DFT results

HSE06 predicts that tetragonal NbTaN in P4/nmm, #129 has a calculated band gap of 0.00 eV.